Simulation summary

At the r2SCAN level, K on Zn's site in wurtzite ZnO (P63mc) (charge -1) (remark: such values missed their lab check, which had only other elements) shows an initial-state Zn 2p binding-energy shift from the perfect crystal (one atom 3.2 Å from the defect's centre) of -0.35 eV, an initial-state Zn 2p binding-energy shift from the perfect crystal (mean over 7 atoms 3.3 Å from the defect's centre, the lower in value of 2 sorts there) of -0.45 eV, an initial-state Zn 2p binding-energy shift from the perfect crystal (mean over 2 atoms 3.3 Å from the defect's centre, the higher in value of 2 sorts there) of -0.36 eV and an initial-state Zn 2p binding-energy shift from the perfect crystal (one atom 5.0 Å from the defect's centre) of -0.48 eV.